First-principles data

formula	symmetry	theory	result
MnRhAu₂	I4̄m2	r²SCAN	DOS at the Fermi level (SOC included) 0.61 per eV per atom
FrLuSe2	R-3m	r2SCAN+rVV10	effective mass of conduction electrons within the a–b plane 0.39 m_0; electron effective mass along the c axis 0.50 m_0